Computed values

| Formula | System | Functional | Remark | Dopant segregation energy (interface minus Si bulk) [eV] | Segregation energy E_seg referenced to C54-TiSi2 bulk (negative = favors interface) [eV] |
|---|---|---|---|---|---|
| Ga impurity on the Si site at the interface between C54-phase TiSi2(010) and Si(001) | 0.67×10¹⁴ cm⁻² | r²SCAN | the contact is strongly strained; the reference site may not be converged; an idealized interface; this method failed its lab check | -1.11 | -0.76 |